When a neutral iridium antisite on the scandium site (next to 8 Ru) in Sc3Ru2Ir (space group P4/mmm) (24-atom supercell, elemental reference states) is calculated with PBEsol (remark: doubtful), the defect formation energy is 1.0 eV.
We ran optB86b-vdW on a neutral Se vacancy (next to 1 Cd and 3 Zn) in CdZn2Se2Te (space group Cm) (36-atom cell, from the pure elements) (remark: doubtful: it includes the strain energy of another functional's geometry) and found that its defect formation energy is 2.9 eV.
We ran MACE-MPA-0 (machine-learned potential) on a neutral vacant titanium site (site 1 of 2) in Ba3Ti4O9 (space group R-3m) (32-atom supercell, elemental reference states) and found that its defect formation energy is 1.9 eV.
When a neutral niobium antisite on the sulfur site (site 4 of 4) in HfZrNb2S8 (space group C2/m) (24-atom supercell, elemental reference states) is calculated with HSE06+D3(BJ) (remark: doubtful: it includes the strain energy of another functional's geometry), the defect formation energy is 2.9 eV.
We ran PBEsol on a neutral rhodium antisite on the magnesium site in MgRh2Al (space group P4/mmm) (32-atom supercell, elemental reference states) and found that its defect formation energy is 1.7 eV.
When a neutral vacant rhodium site in KSrRhH6 (space group F-43m) (36-atom supercell, elemental reference states) is calculated with MS2 (remark: doubtful: it includes the strain energy of another functional's geometry), the defect formation energy is 4.6 eV.
When a neutral vacant gallium site in CsGaSe2 (space group C2/c) (32-atom supercell, elemental reference states) is calculated with PBEsol, the defect formation energy is 3.5 eV.
When a neutral Al vacancy (site 1 of 4) in Al7As4Sb3 (space group Imm2) (28-atom cell, from the pure elements) is calculated with PBEsol, the defect formation energy is 3.2 eV.
We ran HSE06 on a neutral vacant potassium site in RbKCd2As2 (space group P4mm) (24-atom supercell, elemental reference states) (remark: doubtful: it includes the strain energy of another functional's geometry) and found that its defect formation energy is 1.7 eV.
We ran r2SCAN on a neutral iridium antisite on the iron site in Sc2Fe3Ir (space group R-3m) (24-atom supercell, elemental reference states) and found that its defect formation energy is -1.0 eV.
When a neutral vacant aluminum site in Sc4AgZn2Al (space group R-3m) (32-atom supercell, elemental reference states) is calculated with r2SCAN, the defect formation energy is 2.0 eV.
When a neutral Au-on-In antisite in Ca3Au4Zn2In2 (space group P-3m1) (33-atom cell, from the pure elements) is calculated with PBEsol, the defect formation energy is 0.5 eV.
We ran MACE-MPA-0 (machine-learned potential) on a neutral vacant tin site in La4CoSnBi (space group P21/m) (28-atom supercell, elemental reference states) and found that its defect formation energy is 2.7 eV.
We ran r2SCAN on a neutral vacant rhodium site in Ca2RhAgN (space group P4/mmm) (30-atom supercell, elemental reference states) and found that its defect formation energy is 2.4 eV.
We ran r2SCAN on a neutral vacant barium site (site 2 of 2) in Ba2BiNbO6 (space group R3) (30-atom supercell, elemental reference states) and found that its defect formation energy is 6.8 eV.
We ran PBEsol on a neutral vacant scandium site in Sc3Zr5N8 (space group R-3m) (32-atom supercell, elemental reference states) and found that its defect formation energy is 4.5 eV.
We ran MS-B86bl on a neutral vacant tellurium site (site 3 of 3) in Mo2Re2S5Te3 (space group Pm) (48-atom supercell, elemental reference states) (remark: doubtful: it includes the strain energy of another functional's geometry) and found that its defect formation energy is 0.6 eV.
When a neutral carbon interstitial in Y8SbTe4Se3 (space group R-3m) (32-atom supercell, elemental reference states) is calculated with r2SCAN, the defect formation energy is 1.7 eV.
When a neutral copper antisite on the zinc site (10-fold site) in Cu4Zn8Sn (space group C2/m) (26-atom supercell, elemental reference states) is calculated with MACE-MPA-0 (machine-learned potential), the defect formation energy is 0.0 eV.
When a neutral Sc vacancy (next to 3 C) in Sc8C3N (space group R-3m) (24-atom cell, from the pure elements) is calculated with r2SCAN, the defect formation energy is 4.5 eV.
When a neutral vacant nickel site (site 1 of 3) in MoNi7 (space group P-6m2) (supercell size: 24 atoms, chemical potential limit: Mo-rich) is calculated with vdW-DF3-opt2 (remark: doubtful: it includes the strain energy of another functional's geometry), the defect formation energy is 1.4 eV.
We ran r2SCAN+D3(BJ)-ATM on a neutral tellurium antisite on the iodine site in HfTeHI (space group R3m) (28-atom supercell, elemental reference states) and found that its defect formation energy is 1.3 eV.
When a neutral yttrium antisite on the lanthanum site in LaYAsSb (space group R3m) (28-atom supercell, elemental reference states) is calculated with PBEsol, the defect formation energy is 0.1 eV.
We ran PBEsol on a neutral vacant iridium site (site 1 of 3) in FeIr5 (space group Cmmm) (supercell size: 48 atoms, chemical potential limit: Ir-rich) and found that its defect formation energy is 2.4 eV.